Formula & Symmetry & Method & Result \\
\hline
SrTi$_{4}$As$_{6}$O$_{24}$ & #148 & DFT-r2SCAN & conduction-band effective mass 9.60 mₑ \\
TaAlO$_{4}$ & #109 & DFT-r2SCAN & conduction-band effective mass 1.40 mₑ \\
AgGaSn2 & P4/mmm & DFT-r2SCAN & ρλ along the worst axis 13.7 ×10⁻¹⁶ Ω m² \\
Bi$_{3}$AgPd$_{12}$ & #123 & DFT-r2SCAN & mean imaginary part of the interband dielectric function from 800 to 2500 nm 54 \\